First-principles data

compound, symmetry, system, functional, remark, result
NiGa5, "I4/mcm, tetragonal", "Co_Ni, 1 of 4 replaced", r2SCAN+rVV10, doubtful, ΔE_sub 0.28 eV
LaPtPdAl2, P4/nmm, "(100) surface, 4.4 Å film", HSE12s, -, theoretical electronic band gap 0.00 eV
C3NH5Br, -, "I_Br in a sheet, 1 of 4 replaced", HSE06 hybrid DFT, -, theoretical maximum gap around the Fermi energy 4.533 eV; theoretical energy of the lowest unoccupied state relative to the highest occupied state 4.533 eV
BaNi4Ga6, "P-6m2, hexagonal", -, HSE06 hybrid DFT, -, DOS within ~0.4 eV of EF 0.296 states/eV per atom
DyNiIn2, Cmcm, "(001) surface, 3.7 Å film", r2SCAN+SOC, -, magnetic moment 1.30 μ_B/atom
InSnI3, "R-3, rhombohedral", -, r2SCAN meta-GGA, -, lattice parameter a 8.120 Å; c-axis length 23.80 Å
Cd3ZnSe2Te2, "Amm2, orthorhombic", "V_Zn×, supercell size: 32 atoms, reference: pure elements", HSE06 hybrid DFT, doubtful: it includes the strain energy of another functional's geometry, energy of formation 3.46 eV
Nb2C, P-3m1, "Sr substituting for Nb, 1 in 18", r2SCAN meta-GGA, -, ΔE_sub 4.62 eV